Calculated properties

complex of one oxygen vacancy and 2 hydrogen atoms near the a-Al2O3/a-InGaZnO4 interface, 1.6 Å into the a-InGaZnO4 from interface 2
functional: HISS
remark: one site in one model; includes a wider rearrangement of the stack; a lower structure may be missing; not checked against measurements
energy released on binding 2 free H atoms at constant charge +2: 4.98 eV

Ga vacancy with added 2 H near the interface of amorphous SiO2 on amorphous InGaZnO4 (model 2), 2.4 Å into the a-InGaZnO4 from interface 1
functional: DFT-HSE06
remark: one site in one model; includes a wider rearrangement of the stack; not checked against measurements
binding energy of 2 H relative to free atoms (positive = bound), with the Fermi level at the valence band maximum of amorphous InGaZnO4: 10.44 eV

an O vacancy with added 2 H near the interface of amorphous HfO2 on amorphous InGa3Zn2O8, 6.3 Å into the amorphous InGa3Zn2O8 from interface 1
functional: DFT-HSE06
remark: one site in one model; the passivant doesn't stay bonded at the defect; a nearby site is lower; a lower state of another sort isn't counted; not checked against measurements
energy released on binding 2 free H atoms, for E_F = E_CBM of amorphous InGa3Zn2O8: 4.89 eV

complex of one oxygen vacancy and 2 hydrogen atoms near the a-Al2O3/a-InGaZn4O7 interface, 1.0 Å into the a-InGaZn4O7 from interface 1
functional: DFT-r2SCAN
remark: one site in one model; a lower structure may be missing; the passivant doesn't stay bonded at the defect; not checked against measurements
binding energy of 2 H relative to free atoms (positive = bound), with the Fermi level at the valence band maximum of amorphous InGaZn4O7: 8.03 eV
E_B (positive = exothermic binding) from 2 atomic H, midgap E_F in a-InGaZn4O7: 6.71 eV
energy released on binding 2 free H atoms, for E_F = E_CBM of amorphous InGaZn4O7: 5.39 eV

regular C-C bond with added 2 H near the interface of SiO2 on the polar faces of 4H-SiC (model 4), 1.1 Å into the 4H-SiC from its (0001) silicon-face interface with SiO2 (interface 1)
functional: DFT-HSE06
remark: one site in one model; not checked against measurements
energy released on binding 2 free H atoms at constant charge -1: 4.42 eV
energy released on binding 2 free H atoms at constant charge -2: 5.51 eV

an O vacancy with added 2 H near the interface of amorphous Al2O3 on amorphous In3GaZn2O8, 0.4 Å into the amorphous In3GaZn2O8 from interface 1
functional: HISS
remark: one site in one model; a lower structure may be missing; not checked against measurements
energy released on binding 2 free H atoms at constant charge +2: 5.39 eV
energy released on binding 2 free H atoms, for E_F = E_CBM of amorphous In3GaZn2O8: 5.39 eV

complex of one oxygen vacancy and 2 additional hydrogen atoms near the boundary between an amorphous Al2O3 film and bixbyite-phase In2O3(001), 0.1 Å into the a-Al2O3 from interface 1
functional: HISS
remark: one site in one model; a nearby site is lower; a lower state of another sort isn't counted; a lower structure may be missing; the passivant doesn't stay bonded at the defect; the defect moves or rebonds away from this site; includes a wider rearrangement of the stack; an unsure charge correction; not checked against measurements
binding energy (positive if bound) relative to 2 free H atoms (Fermi level at the VBM of bixbyite In2O3): 12.58 eV
binding energy (positive if bound) relative to 2 free H atoms (Fermi level at mid-gap of bixbyite In2O3): 9.03 eV

complex of one oxygen vacancy and 2 hydrogen atoms near the a-HfO2/a-In2O3 interface, 0.0 Å into the a-HfO2 from interface 1
functional: DFT-HSE06
remark: one site in one model; a lower structure may be missing; the passivant doesn't stay bonded at the defect; a nearby site is lower; a lower state of another sort isn't counted; its depth differs with its charge; not checked against measurements
binding energy of 2 H relative to free atoms (positive = bound), with the Fermi level at the valence band maximum of amorphous In2O3: 10.30 eV
E_B (positive = exothermic binding) from 2 atomic H, midgap E_F in a-In2O3: 8.26 eV
energy released on binding 2 free H atoms, for E_F = E_CBM of amorphous In2O3: 6.22 eV

an O vacancy with added 2 H near the interface of amorphous HfO2 on amorphous InGaZn4O7, 0.6 Å into the amorphous InGaZn4O7 from interface 1
functional: DFT-r2SCAN
remark: one site in one model; not checked against measurements
energy released on binding 2 free H atoms at constant charge +1: 4.06 eV
energy released on binding 2 free H atoms at constant charge 0: 4.82 eV